First-principles data

At the DFT (r2SCAN) level, orthorhombic Ga2Ba3Ge3 [Cmcm] shows a mean imaginary part of the interband dielectric function from 800 to 2500 nm of 16.
At the DFT (r2SCAN) level, tetragonal AuBi2O5 [P4/ncc] shows a mean imaginary part of the interband dielectric function from 800 to 2500 nm of 5.5.
According to DFT (r2SCAN), rhombohedral Al6AgLa2Si4 [R-3m] has a mean imaginary part of the interband dielectric function from 800 to 2500 nm of 18.
At the DFT (r2SCAN) level, orthorhombic Fe5MnHf6 [Immm] shows a mean imaginary part of the interband dielectric function from 800 to 2500 nm of 15.
At the DFT (r2SCAN) level, Pt5Al [C2/m] shows a mean imaginary part of the interband dielectric function from 800 to 2500 nm of 53.
At the DFT (r2SCAN) level, HfRhIrGa [I-4m2] shows a mean imaginary part of the interband dielectric function from 800 to 2500 nm of 11.
At the DFT (r2SCAN) level, tetragonal IrCoY2B2N2 [P-4m2] shows a mean imaginary part of the interband dielectric function from 800 to 2500 nm of 22.
At the DFT (r2SCAN) level, Sc6GeAs3S2 [C2/m] shows a mean imaginary part of the interband dielectric function from 800 to 2500 nm of 9.2.
At the r2SCAN+rVV10 level, orthorhombic Bi3Pd3Sr2 [Immm] shows a mean imaginary part of the interband dielectric function from 800 to 2500 nm of 21.
According to DFT (r2SCAN), tetragonal Sn4ZnPt3Y2 [P-4m2] has a mean imaginary part of the interband dielectric function from 800 to 2500 nm of 25.
At the DFT (r2SCAN) level, tetragonal SnMg4Ba2Ge3 [P-4m2] shows a mean imaginary part of the interband dielectric function from 800 to 2500 nm of 7.5.
According to DFT (r2SCAN), orthorhombic Sn2Sr3Si2 [Immm] has a mean imaginary part of the interband dielectric function from 800 to 2500 nm of 16.